water-induced Si–Si backbond rupture in an aqueous medium at a Si(100) site modeled as SiH₂-Si on an edge of a Si10 cage with H termination, 3 further explicit waters, in pure water, direct path with no adduct by ωB97M-V/C-PCM//B3LYP-D4 (remark: this method missed its lab check) → reactant-complex free energy at 25 °C, referenced to the free reactants 30.2 kJ mol⁻¹, G(intermediate) − G(separated reactants) at 25 °C (bond broken, new group on the center) 113.7 kJ mol⁻¹, relative Gibbs energy of TS2 (2 H transfers, 25 °C, separated reactants = 0) 116.2 kJ mol⁻¹, Gibbs free energy of the product complex relative to the separated reactants at 25 °C -23.3 kJ mol⁻¹
amorphous In-Ga-Zn-O (In:Ga:Zn = 3:1:1), In atom (bonded to 6 O; 3.24 Å from the defect) at an O vacancy holding one H (charge +1; as H on metal; the missing O was bonded to 3 In; nearest metals In at 2.0 Å, In at 2.1 Å, In at 2.2 Å, In at 3.2 Å and Ga at 3.6 Å) by LAK on r2SCAN geometries (remark: such values missed their lab check, which had only other elements; a learned potential made the glass) → ¹¹⁵In quadrupolar coupling constant C_Q 207 MHz
dissociation step Al(CH₃CH(CH₂)CH₃)2Br(ad) → Al(CH₃CH(CH₂)CH₃)2(ad) + Br(ad) on the Al-terminated γ-TiAl(110) slab by rev-vdW-DF2 (remark: this method puts whole depositions too far uphill) → reaction energy with each species adsorbed separately 0.06 eV
a 3-atom In cluster on bare α-Al2O3(0001), lowest flat-lying form by r2SCAN+rVV10 (remark: the flat form isn't level) → smallest In-In separation within the cluster 2.92 angstrom, minimum distance to surface O atoms 2.25 angstrom, cluster charge by Bader (QTAIM) partitioning 0.39 e, Hirshfeld-partitioned net spin moment on the supported cluster 0.7 μ_B, cluster–support adhesion energy, E_adh (gas-phase cluster fixed in the adsorbed geometry as reference, positive for binding) 3.05 eV
elementary step CH₃C(O)NCH* + * → CH₃C(O)NC* + H* on Ru(0001) by optB88-vdW//rev-vdW-DF2 (remark: not checked against measurements) → reaction energy with each species adsorbed separately -0.25 eV
gas-phase dissociative ionization e⁻ + GaMe2(CH2SiMe3) → GaMe(CH2SiMe3) + CH3⁺ + 2 e⁻ by r2SCAN-D4//ωB97X-D3(BJ) (remark: not checked against measurements) → thermodynamic threshold (T = 0 K) 13.15 eV
the reaction HN(CH3)2* → N(CH3)2* + H* on Al/Ni-terminated NiAl(110) by rev-vdW-DF2 → TS N···H distance (bond cleavage) 1.71 angstrom, abs(ν_imag) at the TS, rigid slab 365 cm^-1, transition-state net Bader charge of the adsorbate -0.63 e, ZPE difference between transition state and initial state -0.26 eV
acid dissociation [Zn(C₂O₄)(H₂O)₄] ⇌ [Zn(C₂O₄)(OH)(H₂O)₂]⁻ + H₂O + H⁺ in aqueous solution, ligand, in any protonation state: oxalate by DLPNO-CCSD(T)/CBS//B3LYP-D4 plus ωB97M-V/SMD solvation with no outer waters and a literature proton hydration energy (remark: the same calculation in ωB97M-V/SMD missed its lab check; the method's mean absolute error on like measurements is 4.4 log units) → pK_a at 25 °C 9.0